First-principles data

Task: estimate the r²SCAN result for Ga2In2AsSb3 (space group R3m, no. 160).
Answer: calculated density 5.506 g/cc, mean NN distance 2.665 Å, lattice parameter a 4.413 Å, c 43.42 Å and average nearest-neighbor distance at the 4-coordinate In site 2.760 Å

Q: What does GGA-PBEsol give for Mg2AuZn3 (space group R-3m, no. 166)?
A: The wavenumber of the lowest-lying optical phonon at the Brillouin zone centre (negative if imaginary) is 50.06 cm^-1.